r2SCAN+rVV10 shifted to the HSE06 gap gives ZrS2 (I4/m) a static refractive index n(0) of 2.71, a clamped-ion dielectric permittivity ε(∞) of 7.35, a 589 nm refractive index of 3.26, an optical birefringence (λ → ∞) of 0.225, an optical anisotropy Δn (589 nm) of 0.329 and a photon energy hν at the 1 per micron onset of direct absorption of 2.09 eV. Measurements on ZrS2 (CdI2 type, P-3m1) find an electronic permittivity of 9.23 (in the basal plane, 298 K, infrared reflectance). Measurements on ZrS2 (P-3m1) find a refractive index of 1.74 (along c).

r2SCAN+rVV10 shifted to the HSE06 gap gives K4Y3USe8 (R-3m) a static refractive index n(0) of 2.42, a clamped-ion dielectric permittivity ε(∞) of 5.87, a 589 nm refractive index of 2.22, an optical birefringence (λ → ∞) of 0.380, an optical anisotropy Δn (589 nm) of 0.017 and a photon energy hν at the 1 per micron onset of direct absorption of 1.10 eV.

r2SCAN+rVV10 shifted to the HSE06 gap gives Cs2PoS2 (Cmc21) a static refractive index n(0) of 2.49, a clamped-ion dielectric permittivity ε(∞) of 6.20, a 589 nm refractive index of 2.90, an optical birefringence (λ → ∞) of 0.656, an optical anisotropy Δn (589 nm) of 1.244 and a photon energy hν at the 1 per micron onset of direct absorption of 1.75 eV.

r2SCAN+rVV10 shifted to the HSE06 gap predicts that C22H27Cl2NPb (C2) has a static refractive index n(0) of 1.77, a clamped-ion dielectric permittivity ε(∞) of 3.14, a 589 nm refractive index of 1.81, an optical birefringence (λ → ∞) of 0.031, an optical anisotropy Δn (589 nm) of 0.038 and a V_d of 26.

r2SCAN shifted to the HSE06 gap gives Na3PO2S2 (Pbca) a static refractive index n(0) of 1.78, a clamped-ion dielectric permittivity ε(∞) of 3.16, a 589 nm refractive index of 1.82, an optical birefringence (λ → ∞) of 0.108, an optical anisotropy Δn (589 nm) of 0.121 and a V_d of 30.

r2SCAN+rVV10 shifted to the HSE06 gap gives ScCa2NaCl8 (P2/m) a static refractive index n(0) of 1.71, a clamped-ion dielectric permittivity ε(∞) of 2.92, a 589 nm refractive index of 1.74, an optical birefringence (λ → ∞) of 0.031, an optical anisotropy Δn (589 nm) of 0.034 and a V_d of 37.

r2SCAN shifted to the HSE06 gap predicts that Zn2Ba2CsF9 (R3m) has a static refractive index n(0) of 1.56, a clamped-ion dielectric permittivity ε(∞) of 2.44, a 589 nm refractive index of 1.57, an optical birefringence (λ → ∞) of 0.002, an optical anisotropy Δn (589 nm) of 0.002 and a V_d of 91.

r2SCAN+rVV10 shifted to the HSE06 gap gives PaAgSrS4 (Imma) a static refractive index n(0) of 2.58, a clamped-ion dielectric permittivity ε(∞) of 6.65, a 589 nm refractive index of 3.14, an optical birefringence (λ → ∞) of 0.197, an optical anisotropy Δn (589 nm) of 0.566 and a photon energy hν at the 1 per micron onset of direct absorption of 2.01 eV.

r2SCAN+U shifted to the HSE06 gap predicts that Mo2CoCsO8 (C2/m) has a static refractive index n(0) of 1.94, a clamped-ion dielectric permittivity ε(∞) of 3.75, a 589 nm refractive index of 1.99, an optical birefringence (λ → ∞) of 0.016, an optical anisotropy Δn (589 nm) of 0.027 and a V_d of 23.

r2SCAN+rVV10 shifted to the HSE06 gap gives KTmCl4 (C2/c) a static refractive index n(0) of 1.63, a clamped-ion dielectric permittivity ε(∞) of 2.65, a 589 nm refractive index of 1.65, an optical birefringence (λ → ∞) of 0.021, an optical anisotropy Δn (589 nm) of 0.022 and a V_d of 44.

r2SCAN+U shifted to the HSE06 gap gives UTlK2Br6 (C2/m) a static refractive index n(0) of 1.78, a clamped-ion dielectric permittivity ε(∞) of 3.17, a 589 nm refractive index of 1.84, an optical birefringence (λ → ∞) of 0.021, an optical anisotropy Δn (589 nm) of 0.028 and a V_d of 15.

r2SCAN+U shifted to the HSE06 gap gives CrZnAsO6 (P42nm) a static refractive index n(0) of 3.23, a clamped-ion dielectric permittivity ε(∞) of 10.5, a 589 nm refractive index of 2.92, an optical birefringence (λ → ∞) of 0.252, an optical anisotropy Δn (589 nm) of 0.219 and a photon energy hν at the 1 per micron onset of direct absorption of 1.34 eV.

r2SCAN shifted to the HSE06 gap gives RaAm(CO3)2F (R-3m) a static refractive index n(0) of 1.74, a clamped-ion dielectric permittivity ε(∞) of 3.01, a 589 nm refractive index of 1.76, an optical birefringence (λ → ∞) of 0.180, an optical anisotropy Δn (589 nm) of 0.217 and a V_d of 26.

r2SCAN shifted to the HSE06 gap predicts that Tl2KRbO2 (Cm) has a static refractive index n(0) of 2.16, a clamped-ion dielectric permittivity ε(∞) of 4.67, a 589 nm refractive index of 2.34, an optical birefringence (λ → ∞) of 0.070, an optical anisotropy Δn (589 nm) of 0.059 and a photon energy hν at the 1 per micron onset of direct absorption of 2.58 eV.

r2SCAN shifted to the HSE06 gap predicts that Ce2CN3Cl (Cmmm) has a static refractive index n(0) of 2.28, a clamped-ion dielectric permittivity ε(∞) of 5.18, a 589 nm refractive index of 2.84, an optical birefringence (λ → ∞) of 0.041, an optical anisotropy Δn (589 nm) of 0.166 and a photon energy hν at the 1 per micron onset of direct absorption of 2.16 eV.

r2SCAN+rVV10 shifted to the HSE06 gap predicts that C8H6Cl4CuN4 (P21/c) has a static refractive index n(0) of 1.81, a clamped-ion dielectric permittivity ε(∞) of 3.29, a 589 nm refractive index of 1.86, an optical birefringence (λ → ∞) of 0.301, an optical anisotropy Δn (589 nm) of 0.323 and a V_d of 27.

r2SCAN shifted to the HSE06 gap predicts that CuGd3SiS7 (P63) has a static refractive index n(0) of 2.58, a clamped-ion dielectric permittivity ε(∞) of 6.68, a 589 nm refractive index of 2.75, an optical birefringence (λ → ∞) of 0.077, an optical anisotropy Δn (589 nm) of 0.104 and a V_d of 11.

r2SCAN+rVV10 shifted to the HSE06 gap predicts that PaSrRb2Te4 (P2/m) has a static refractive index n(0) of 2.24, a clamped-ion dielectric permittivity ε(∞) of 5.00, a 589 nm refractive index of 2.39, an optical birefringence (λ → ∞) of 0.122, an optical anisotropy Δn (589 nm) of 0.197 and a photon energy hν at the 1 per micron onset of direct absorption of 3.17 eV.

r2SCAN shifted to the HSE06 gap predicts that K3CaP2O8 (C2/m) has a static refractive index n(0) of 1.91, a clamped-ion dielectric permittivity ε(∞) of 3.64, an optical birefringence (λ → ∞) of 0.794, an optical anisotropy Δn (589 nm) of 1.045, a photon energy hν at the 1 per micron onset of direct absorption of 1.61 eV and a theoretical onset energy in excess of the band gap E_g of 0.03 eV.

r2SCAN+rVV10 shifted to the HSE06 gap predicts that TiCoRb2S4 (Fddd) has a static refractive index n(0) of 2.07, a clamped-ion dielectric permittivity ε(∞) of 4.29, a 589 nm refractive index of 2.18, an optical birefringence (λ → ∞) of 0.307, an optical anisotropy Δn (589 nm) of 0.420 and a V_d of 10.

r2SCAN+rVV10 shifted to the HSE06 gap predicts that C12H18O4 (P-1) has a static refractive index n(0) of 1.59, a clamped-ion dielectric permittivity ε(∞) of 2.53, a 589 nm refractive index of 1.60, an optical birefringence (λ → ∞) of 0.053, an optical anisotropy Δn (589 nm) of 0.055 and a V_d of 67.

r2SCAN shifted to the HSE06 gap predicts that AgV2O6H (C2/c) has a static refractive index n(0) of 2.09, a clamped-ion dielectric permittivity ε(∞) of 4.36, a 589 nm refractive index of 2.20, an optical birefringence (λ → ∞) of 0.182, an optical anisotropy Δn (589 nm) of 0.230 and a V_d of 12.

r2SCAN+rVV10 shifted to the HSE06 gap gives CsAs4O6Br (P6/mmm) a static refractive index n(0) of 1.94, a clamped-ion dielectric permittivity ε(∞) of 3.76, a 589 nm refractive index of 1.99, an optical birefringence (λ → ∞) of 0.138, an optical anisotropy Δn (589 nm) of 0.157 and a V_d of 25.

r2SCAN shifted to the HSE06 gap gives Np4CdO12 (P-1) a static refractive index n(0) of 2.08, a clamped-ion dielectric permittivity ε(∞) of 4.31, a 589 nm refractive index of 2.16, an optical birefringence (λ → ∞) of 0.111, an optical anisotropy Δn (589 nm) of 0.135 and a V_d of 13.

r2SCAN+U shifted to the HSE06 gap gives MgFe3P4O14 (P21/c) a static refractive index n(0) of 1.73, a clamped-ion dielectric permittivity ε(∞) of 2.99, a 589 nm refractive index of 1.75, an optical birefringence (λ → ∞) of 0.008, an optical anisotropy Δn (589 nm) of 0.009 and a V_d of 57.

r2SCAN+U shifted to the HSE06 gap gives Fe3P4O14 (P21/c) a static refractive index n(0) of 1.84, a clamped-ion dielectric permittivity ε(∞) of 3.38, a 589 nm refractive index of 1.82, an optical birefringence (λ → ∞) of 0.069, an optical anisotropy Δn (589 nm) of 0.141 and a photon energy hν at the 1 per micron onset of direct absorption of 1.51 eV.

r2SCAN+rVV10 shifted to the HSE06 gap gives InTl2CsCl4 (P2/m) a static refractive index n(0) of 1.98, a clamped-ion dielectric permittivity ε(∞) of 3.93, a 589 nm refractive index of 2.07, an optical birefringence (λ → ∞) of 0.004, an optical anisotropy Δn (589 nm) of 0.005 and a V_d of 14.

r2SCAN shifted to the HSE06 gap gives Am3O4Br (Cmcm) a static refractive index n(0) of 2.34, a clamped-ion dielectric permittivity ε(∞) of 5.46, a 589 nm refractive index of 2.65, an optical birefringence (λ → ∞) of 0.149, an optical anisotropy Δn (589 nm) of 0.239 and a photon energy hν at the 1 per micron onset of direct absorption of 2.61 eV.

r2SCAN shifted to the HSE06 gap gives RhMg2NaH8 (P-3m1) a static refractive index n(0) of 1.93, a clamped-ion dielectric permittivity ε(∞) of 3.74, a 589 nm refractive index of 2.00, an optical birefringence (λ → ∞) of 0.085, an optical anisotropy Δn (589 nm) of 0.090 and a V_d of 20.

r2SCAN+U+rVV10 shifted to the HSE06 gap predicts that VMg2Cl6 (C2/m) has a static refractive index n(0) of 1.74, a clamped-ion dielectric permittivity ε(∞) of 3.04, a 589 nm refractive index of 1.77, an optical birefringence (λ → ∞) of 0.040, an optical anisotropy Δn (589 nm) of 0.044 and a V_d of 50.

r2SCAN shifted to the HSE06 gap predicts that RuKIO6 (P312) has a static refractive index n(0) of 2.16, a clamped-ion dielectric permittivity ε(∞) of 4.68, a 589 nm refractive index of 2.47, an optical birefringence (λ → ∞) of 0.463, an optical anisotropy Δn (589 nm) of 0.879 and a photon energy hν at the 1 per micron onset of direct absorption of 1.95 eV.

r2SCAN shifted to the HSE06 gap predicts that In2LiKO4 (Cmcm) has a static refractive index n(0) of 1.94, a clamped-ion dielectric permittivity ε(∞) of 3.77, a 589 nm refractive index of 2.01, an optical birefringence (λ → ∞) of 0.016, an optical anisotropy Δn (589 nm) of 0.012 and a photon energy hν at the 1 per micron onset of direct absorption of 2.91 eV.